Within r2SCAN meta-GGA, LiSbTe₂ (P4mm) is found to have an enthalpy of formation of -0.50 eV atom⁻¹.